DFT results

crystal; symmetry; case; functional; computed band gap [eV]; expt.
rhombohedral NbNaO3; R3c, rhombohedral; (0001) biaxial strain, ε∥ = +2.4%, ε⊥ = 0; PW91; 2.68; unstrained NbNaO3 (Pbcm): band gap 3.26 eV